Computed values

HSE06 ΔSCF predicts that a Si atom (bonded to 1 O at 1.69 Å and 3 Si at 2.35 to 2.36 Å; 1.7 Å from the defect's centre; 0.7 Å into the Si from the interface) at a regular Si-Si bond with added F (charge -1; 0.3 Å into the amorphous SiO2 from the interface) in a stack of Si(001)–SiO2 interface (remark: atoms' shifts narrowly missed their lab check; one small model of the interface; the passivant doesn't stay bonded at the defect; the frozen core made Si's shifts 12% too large in test molecules) has a ΔBE(Si 2p) vs. the interior mean of defect-free Si of 0.58 eV.
PBEsol ΔSCF on HSE06 geometries predicts that a Si atom (bonded to 2 O at 1.66 Å, 1 C at 1.89 Å and 1 Si at 2.50 Å; 1.4 Å from the defect's centre; 1.2 Å into the amorphous SiO2 from the interface at the C face (000-1) of 4H-SiC) at an O vacancy (charge 0; 1.7 Å into the amorphous SiO2 from the interface at the C face (000-1) of 4H-SiC) in a stack of SiO2/4H-SiC (polar faces, model 3) (remark: atoms' shifts narrowly missed their lab check; one small model of the interface; the frozen core made Si's shifts 12% too large in test molecules) has a Si 2p core-level shift relative to the same atom in the defect-free structure of -0.59 eV, a Si 2p chemical shift due to initial-state effects, relative to the same atom in the defect-free system of -0.05 eV and a final-state contribution to the Si 2p core-level shift relative to the same atom without the defect of -0.54 eV.
HSE06 ΔSCF gives a Si atom (bonded to 1 H at 1.50 Å and 3 N at 1.67 to 1.74 Å; bonded to the added H; 1.8 Å into the amorphous Si3N4 from the interface) at an N vacancy with added H (charge 0; 0.3 Å into the amorphous Si3N4 from the interface) in a stack of Si(001)–Si3N4 interface (remark: atoms' shifts narrowly missed their lab check; one small model of the interface; atoms move off their sites; the frozen core made Si's shifts 12% too large in test molecules; includes this model's interface dipole) a ΔBE(Si 2p) vs. the interior mean of defect-free Si of 2.06 eV.
r2SCAN ΔSCF predicts that Si_Ga-As_Ga in gallium arsenide (charge +1, atom: Si with 4 As at 2.32 to 2.40 Å, part of the defect) (remark: such values missed their lab check; one k-point can split like atoms by about 0.3 eV; the frozen core may make Si's shifts 10 to 20% too large) has a Si 2p core-level shift with respect to Si_Ga in the +1 charge state of -0.21 eV, a Si 2p initial-state CLS vs. Si_Ga (q = +1) of -0.18 eV and a final-state component of the Si 2p CLS (vs. Si_Ga with q = +1) of -0.03 eV.
PBEsol ΔSCF on r2SCAN geometries gives C on B's site next to Si on B's site in BN (F-43m) (charge 0, atom: Si with 4 N at 1.69 to 1.77 Å and 1 C at 1.87 Å, part of the defect) (remark: such values missed their lab check; the frozen core may make Si's shifts 10 to 20% too large) a Si 2p core-level shift with respect to Si_B in the +1 charge state of -1.43 eV.
HSE06 ΔSCF on r2SCAN geometries predicts that Si_Ga-Si_Ga in gallium phosphide (charge 0, atom: Si with 3 P at 2.25 to 2.26 Å and 1 Si at 2.54 Å, part of the defect) (remark: such values missed their lab check; one k-point can split like atoms by about 0.3 eV; the frozen core may make Si's shifts 10 to 20% too large) has a Si 2p core-level shift with respect to Si_Ga in the +1 charge state of -1.40 eV.
HSE06 ΔSCF gives a Si atom (bonded to 3 O at 1.66 to 1.84 Å and 1 Hf at 2.80 Å; 1.3 Å from the defect's centre; 0.7 Å into the amorphous SiO2 from the SiO2/HfO2 interface nearest the channel's upper face) at an O vacancy (charge 0; 0.1 Å into the amorphous HfO2 from the SiO2/HfO2 interface nearest the channel's upper face) in a stack of HfO2/SiO2/(001) Si heterostructure (remark: atoms' shifts narrowly missed their lab check; one small model of the interface; includes a wider rearrangement of the stack; atoms move off their sites; the frozen core made Si's shifts 12% too large in test molecules; includes this model's interface dipole) a ΔBE(Si 2p) vs. the interior mean of defect-free Si of 2.68 eV.
r2SCAN ΔSCF on HSE06 geometries predicts that a Si atom (bonded to 4 O at 1.57 to 1.64 Å; bonded to the added O; 0.3 Å into the amorphous SiO2 from the interface) at interstitial O (charge -2; 1.1 Å into the amorphous HfO2 from the interface) in a stack of amorphous SiO2 with an amorphous HfO2 overlayer (remark: atoms' shifts narrowly missed their lab check; one small model of the interface; the frozen core made Si's shifts 12% too large in test molecules) has a Si 2p core-level shift relative to the same atom in the defect-free structure of -1.49 eV.